Formula, Symmetry, System, Functional, Remark, Result
CaV₂O₄, Cmcm, "Cd_{V}, 1-in-12 replacement", DFT-r2SCAN, -, density of states within about 0.4 eV of the Fermi level 0.341 states/eV per atom; spin polarisation near the Fermi level 99.93 %; net spin moment of the cell 21 μB; largest spin moment on one atom 1.640 μB
Na₃Ba₃SbBi₂, P6̄2m, -, DFT-HSE06, -, mean electron effective mass 0.12 electron masses
La5Ag2Zn, I4/mcm, "neutral Ag vacancy, 32-atom cell", HSE03, -, density of states within about 0.4 eV of the Fermi level 1.041 states/eV per atom
Ga₃B₂NP₄(112̄0) slab, R3m, slab thickness = 5.2 Å, DFT-HSE06, doubtful: it includes the strain energy of another functional's geometry, surface energy 0.92 J/m²
LaZnSi, I-4m2, -, DFT-PBEsol, -, formation energy -0.65 eV per atom
In2GaSe2S, P3m1, "neutral In-on-Ga antisite (site 1 of 2), 36-atom cell, from the pure elements", r²SCAN+D3(BJ), -, formation energy -0.08 eV
Ti₂MoCo, P4/mmm, -, DFT-r2SCAN, -, lattice constant a 4.328 Å; lattice constant c 3.076 Å
MgCu₂O₄, Imma, "neutral V_{Mg}, simulation box of 28 atoms", DFT-r2SCAN, -, density of states within about 0.4 eV of the Fermi level 0.420 states/eV per atom; spin polarisation near the Fermi level -53.78 %; net spin moment of the cell 10 μB; largest spin moment on one atom 0.834 μB
Sn₄AsTe₇, P3̄m1, "S_{Te} (site 4 of 4), 1-in-21 replacement", rVV10, -, substitution energy -0.04 eV
ordered Sn₀.₁₂₅Si₀.₈₇₅C, C2, "neutral Cᵢ, 48-atom cell, chemical potentials of the pure elements", r²SCAN+D3(BJ), -, formation energy 5.79 eV
CuInSn(1 0 1) slab, P4₂/mmc, slab thickness = 10.9 Å, DFT-HSE06, -, density of states within about 0.2 eV of the Fermi level 0.318 states/eV per atom
MgCo₄Ge₆(0 0 1) slab, I4̄2m, slab thickness = 12.9 Å, DFT-PBEsol, -, work function 4.92 eV